Simulation summary

1. gas-phase dissociation BH2Ph → BH2 + Ph: ωB97M-V//ωB97X-D3(BJ) (remark: not checked against measurements) bond dissociation energy at 0 K 5.20 eV
2. aqueous conversion of [Cu(NO3)(OH)(H2O)3] (square pyramidal, doublet, ligand bound by 1 O) to [Cu(NO3)(OH)(H2O)2] (square planar, doublet, ligand bound by 1 O), balanced by liquid water; ligand, in any protonation state: nitrate: PBE0-D3(BJ)/SMD//B3LYP-D4 with no outer waters (remark: not checked against measurements) standard Gibbs energy change at 25 °C 1.5 kJ/mol
3. SiHF3/Ir(111): optB88-vdW//rev-vdW-DF2 (remark: the same calculation in rev-vdW-DF2 missed its lab check) adsorption energy (negative if bound) -0.29 eV, formation energy (against HF(g), SiH4(g) and H2(g)) -4.36 eV
4. MoF6* + SiH3* → MoF5* + SiH3F* on Mo3Si(110) (Si termination): harmonic transition-state theory on rev-vdW-DF2 (remark: this method missed its lab check on barriers; DFT didn't follow the whole path; further bonds break past the saddle) log10 of the forward rate constant in s⁻¹ (200 °C, per site at unit coverages) 5.7, log10 of the forward rate constant in s⁻¹ (300 °C, per site at unit coverages) 6.7, log10 of the forward rate constant in s⁻¹ (400 °C, per site at unit coverages) 7.4, log10 of the backward rate constant in s⁻¹ (300 °C, per site at unit coverages) -4.8
5. amorphous phase of InGaZnO4 (3 K/ps quench), In atom (bonded to 5 O at 2.03 to 2.27 Å), quenched sample no. 5, free of defects: r2SCAN (remark: such values missed their lab check, which had only other elements; a learned potential made the glass) quadrupole coupling C_Q of ¹¹⁵In 155 MHz, field-gradient asymmetry η 0.27
6. amorphous Si3N4 with 4.3×10¹⁴ cm⁻² NH2 and 4.3×10¹⁴ cm⁻² NH, HfCl4 adsorbed on a full inhibitor layer of 1,2-ethanedithiol (bound by ethanedithiol + NH2* → C2H5S2* + NH3; 3.4 per nm²), 1.16 nm² supercell, gas pressure 10 Pa: transition-state theory on HSE06-D3(BJ)//r2SCAN+rVV10 (remark: not checked against measurements; one patch of a glass that a learned potential made; the reference layer relaxed to a lower form; the slab has a lower form; with estimated vibrations) log10 of the equilibrium fractional coverage by the intact molecule, ignoring reactions (250 °C) -1.4
7. anatase (TiO2), molybdenum in an interstitial position: G0W0@r2SCAN + r2SCAN relaxation energies (remark: a lower state may be missing; less sure for a partly filled d or f shell; an unsure finite-size correction; the host's gap is unsure; not converged with the cell's size; not checked against measurements) transition level above valence band (+6/+5) 1.63 eV
8. V_O near the interfaces of SiO2 on polar-terminated GaN, Ga-face (0001) GaN/a-SiO2 interface 1, site 0.7 Å into the SiO2, bonded to 2 Ga + 1 Si: HSE06 (remark: one site in one model; this method missed its lab check) isotropic Si-29 hyperfine coupling of the atom with the most spin (charge state +1) -179.1 MHz
9. gas-phase dissociation 1,2,4,5-C6H2F4 → C6H2F3 (SMILES Fc1[c]cc(F)c(F)c1) + F, parent molecule: 1,2,4,5-tetrafluorobenzene: B2GP-PLYP-D3(BJ)//ωB97X-D3(BJ) (remark: not checked against measurements) bond dissociation energy at 0 K 5.31 eV
10. gas-phase reaction B(NMe2) → B + NMe2: a collision-limit estimate on r2SCAN-D4//PBE0-D3(BJ) (remark: not checked against measurements) log10 of an upper bound on the high-pressure rate constant in s⁻¹ (200 °C) -36.0, log10 of an upper bound on the high-pressure rate constant in s⁻¹ (300 °C) -26.7, log10 of an upper bound on the high-pressure rate constant in s⁻¹ (400 °C) -20.2
11. atomic S adsorbed on amorphous Al2O3 with 7.2 OH per nm², coverage 0.90 per nm²: RPBE-D3//r2SCAN+rVV10 (remark: not checked against measurements; one small patch, and a learned potential made the glass; the surface is metastable, as it has a lower form; at best metastable, as a reacted form is lower in r2SCAN+rVV10) adsorption energy (negative if bound) -1.53 eV
12. α-AlF3(01-12) decorated with a single added AlF3 unit, reaction Al* + 3 F* + Sn(acac)2(g) → AlF2(acac)(g) + SnF(acac)(g) at the added Al atom (originally bonded to 5 F), 1.92 nm² slab cell: rev-vdW-DF2//r2SCAN+rVV10 (remark: r2SCAN+rVV10 missed its lab check on which materials etch) overall reaction energy per atom removed 1.55 eV
13. rock-salt AlN doped with 27.1 at.% Sc (cation basis), unstressed, disorder represented by a single Al35Sc13N48 quasirandom cell: r2SCAN lattice constant a 4.186 Å
14. YPd2Ge (Pnma), r2SCAN-relaxed structure, c < b < a: r2SCAN + Boltzmann transport with a constant mean free path (remark: this method missed its lab check; the bands' parts of the mean Hall coefficient nearly cancel, so unequal scattering could change even its sign; so anisotropic that a polycrystal's value can lie far from the mean) ordinary weak-field Hall coefficient at 295 K (negative if electron-like) (field along a) -1.80 ×10⁻¹⁰ m³/C, ordinary weak-field Hall coefficient at 295 K (negative if electron-like) (field along b) 3.29 ×10⁻¹⁰ m³/C, ordinary weak-field Hall coefficient at 295 K (negative if electron-like) (field along c) -11.6 ×10⁻¹⁰ m³/C, ordinary weak-field Hall coefficient at 295 K (negative if electron-like) (averaged over directions) -3.37 ×10⁻¹⁰ m³/C
15. transition state of the gas-phase abstraction Ir(MeCp)(chd) + NH2 → Ir(cyclo[C(CH2)CHCHCHCH])(chd) + NH3, doublet path; chd: 1,3-cyclohexadiene: ωB97X-D3(BJ) C-H distance (breaking bond) 1.28 Å, C-H Mayer bond order (breaking bond) 0.62, N-H distance (forming bond) 1.32 Å, N-H Mayer bond order (forming bond) 0.47
16. amorphous HfO2 with 6.7 OH per nm², reaction O-H* + HfCp(OMe)3 → O-Hf(C5H5)(OMe)2* + MeOH (HfCp(OMe)3 = (cyclopentadienyl)trimethoxohafnium) at a full inhibitor layer of bis(dimethylamino)dimethylsilane (bound by SiMe2(NMe2)2 + H* → SiC4H12N* + C2H7N; 1.7 per nm²), less one molecule per cell,, 1.19 nm² cell: r2SCAN+rVV10 (remark: not checked against measurements; one patch of a glass that a learned potential made) transition-state energy (relative to the separated reactants) -1.58 eV, activation barrier (from the adsorbed state) 0.46 eV, shift of the transition-state energy by the inhibitor (inhibited less uninhibited surface, each at its best site) 0.42 eV, reaction energy (from the separated reactants to the adsorbed products) -1.60 eV, reaction energy (from the separated reactants to the separated products) -1.50 eV
17. the gas-phase reaction Mo(OEt)6 → Mo(OEt)5 + OEt: r2SCAN-D4//PBE0-D3(BJ) (remark: not checked against measurements) bond dissociation enthalpy at 298 K 245.8 kJ/mol
18. the gas-phase reaction [Ca(acac)2]2 → 2 Ca(acac)2, acac: acetylacetonato: ωB97M-V//PBE0-D3(BJ) (remark: not checked against measurements) dissociation enthalpy at 298 K 171.7 kJ/mol, Gibbs energy of reaction at 298 K and 1 bar 116 kJ/mol, Gibbs energy of reaction at 500 K and 1 bar 77 kJ/mol, Gibbs energy of reaction at 700 K and 1 bar 37 kJ/mol
19. the reaction AlCpCl2* → AlCpCl* + Cl* on Al/Ni-terminated NiAl(110): rev-vdW-DF2 Al-Cl distance in the transition state (breaking bond) 2.79 Å, magnitude of the transition state's imaginary frequency (rigid slab) 46 cm-1, net Bader charge on the adsorbate in the transition state -0.38 e, zero-point correction to the forward barrier -0.02 eV
20. 2H-AlN, silicon at the aluminum position paired with silicon at the aluminum position, charge-state-specific ground-state geometry: HSE06 (remark: not checked against measurements) relaxation volume (charge 0) 0.7 Å³, slope of the formation energy with tensile biaxial strain in the (001) plane (charge 0) 40 meV/%, slope of the formation energy with tensile strain under uniaxial stress along [100] (charge 0, minimum over orientations) -10 meV/%, slope of the formation energy with tensile strain under uniaxial stress along [100] (charge 0, maximum over orientations) 63 meV/%
21. low quartz (SiO2), iron in an interstitial position, charge +2, spin 2, about C1 symmetry, nucleus: O with 2 Si at 1.66 to 1.67 Å and 1 Fe at 2.25 Å, 2.25 Å from the atom with the most spin: r2SCAN on HSE06 geometries (remark: the sign means little, as η is near 1) quadrupole coupling eQVzz/h of ¹⁷O -4.35 MHz
22. non-crystalline In–Ga–Zn oxide with [In]:[Ga]:[Zn] = 10:1:1, In atom (neighbours O at 2.08, 2.11, 2.21, 2.23 and 2.43 Å; H at 1.87 Å; nearest metal In at 3.11 Å; 1.87 Å from the defect) at interstitial H (charge -1; as H on metal; nearest metals In at 1.9 Å, In at 2.2 Å, In at 2.6 Å, In at 3.2 Å and In at 3.3 Å): LAK on r2SCAN geometries (remark: such values missed their lab check, which had only other elements; a learned potential made the glass; usually not the lowest form at this charge) quadrupole coupling C_Q of ¹¹⁵In 360 MHz, field-gradient asymmetry η 0.57
23. Si(100)-(2×1), with one Cl on each dimer atom, etch step (*Si)2(*SiCl)SiCl + HCl(g) → (*Si)2SiCl2 + *SiHCl (HCl breaking the Si-Si dimer bond; biaxially strained by +2%), 1.23 nm² cell: HSE06-D3(BJ)//r2SCAN+rVV10 (remark: its k-points omit Γ, so the gap may be too wide) calculated gap of the thin slab with its surface states (before the step) 1.91 eV, highest occupied level of the slab (before the step, relative to vacuum) -6.67 eV, lowest unoccupied level of the slab (before the step, relative to vacuum) -4.76 eV, calculated gap of the thin slab with its surface states (at the transition state) 1.97 eV, calculated gap of the thin slab with its surface states (with the products adsorbed) 1.94 eV
24. m-Hf0.5Zr0.5O2 (110) slab in vacuum (P21/c, 7 cation layers), Hf and Zr ordered on alternating planes, unpassivated: r2SCAN+rVV10 (remark: the same calculation in HSE06 missed its lab check; the k-mesh can miss a band edge) ionisation energy (from the bulk band edge, face with the higher vacuum level) 6.28 eV, ionisation energy (from the bulk band edge, face with the lower vacuum level) 6.14 eV